Simulation summary

Q: What does PBEsol give for W2Ti2CN(100) surface (space group I-4m2, No. 119) (d_slab = 4.2 Å)?
A: The electron work function is 4.0 eV.

Q: What does r2SCAN give for the (100) surface of BaMgAg (space group P4/nmm) (9.4 Å film)?
A: The electron work function is 2.7 eV.

Q: What does HSE06 give for the (100) surface of HfAuAg (space group P4/nmm) (10.3 Å film)?
A: The electron work function is 3.7 eV.

Q: What does r2SCAN+rVV10 give for the (100) surface of Ni4Au2Sn7 (space group C2/m) (6.6 Å film)?
A: The electron work function is 4.7 eV.

Task: estimate the r2SCAN+rVV10 result for a sheet of TaNi2Te2 (space group Pnma) (2 layers).
Answer: electron work function 4.5 eV

Task: estimate the optB88-vdW result for PtMg2SrGe(100) surface (space group I4mm, No. 107) (d_slab = 8.8 Å).
Answer: electron work function 3.6 eV

Task: estimate the HISS result for the (100) surface of Pt4Zn3Ga (space group I4/mmm) (8.0 Å film).
Answer: electron work function 4.7 eV

Q: What does LDA give for the (110) surface of Ti2CoPd (space group P4/mmm) (9.9 Å film)?
A: The electron work function is 4.3 eV.

Task: estimate the HSE06 result for PdSr2Ba3(100) surface (space group Immm, No. 71) (d_slab = 8.7 Å).
Answer: electron work function 2.4 eV

Task: estimate the PBEsol result for W5Ta4(101) surface (space group I4/mmm, No. 139) (d_slab = 9.1 Å).
Answer: electron work function 4.0 eV

Q: What does TM give for Cu2GdSi2(100) surface (space group I4/mmm, No. 139) (d_slab = 4.0 Å)?
A: The electron work function is 4.0 eV.

Task: estimate the vdW-DF-C09 result for ZnRh3Cr2(101) surface (space group P4/mmm, No. 123) (d_slab = 11.3 Å) (remark: doubtful).
Answer: electron work function 4.3 eV

Q: What does HSE06 give for Ga2Zn2Au5(100) surface (space group C2/m, No. 12) (d_slab = 13.8 Å)?
A: The electron work function is 4.4 eV.

Task: estimate the LDA result for CoFe6(11-20) surface (space group R-3, No. 148) (d_slab = 10.5 Å).
Answer: electron work function 4.3 eV

Task: estimate the vdW-DF3-opt2 result for SnGaAg2Sr(010) surface (space group Imm2, No. 44) (d_slab = 4.5 Å).
Answer: electron work function 3.8 eV

Task: estimate the r2SCAN+SOC result for Zr3HfN2(010) surface (space group Amm2, No. 38) (d_slab = 7.6 Å).
Answer: electron work function 3.3 eV

Q: What does HISS give for SnCu3(10-10) surface (space group P63/mmc, No. 194) (d_slab = 14.3 Å) (remark: doubtful: the k-mesh, or the interpolation on it, may be too coarse)?
A: The electron work function is 4.5 eV.

Task: estimate the r2SCAN result for Cu3Ti2Si(10-10) surface (space group P63/mmc, No. 194) (d_slab = 12.6 Å).
Answer: electron work function 4.0 eV

Task: estimate the r2SCAN result for Mo3V3Si2(10-10) surface (space group R32, No. 155) (d_slab = 3.9 Å).
Answer: electron work function 4.2 eV

Q: What does PBEsol give for the (100) surface of SrRhZn (space group P4/nmm) (4.5 Å film)?
A: The electron work function is 3.0 eV.

Q: What does r2SCAN give for Sc2Y2Ge2N(100) surface (space group I4/mmm, No. 139) (d_slab = 6.4 Å)?
A: The electron work function is 3.4 eV.

Task: estimate the HSE06 result for a (001) film of Ir2In5 (about 11 Å thick, with La for the outermost In).
Answer: electron work function 4.0 eV

Task: estimate the HSE06 result for the (100) surface of Pt2AuAg8 (space group C2/m) (7.0 Å film).
Answer: electron work function 4.9 eV

Task: estimate the r2SCAN result for RhIrGe4(100) surface (space group I41/amd, No. 141) (d_slab = 8.3 Å).
Answer: electron work function 4.7 eV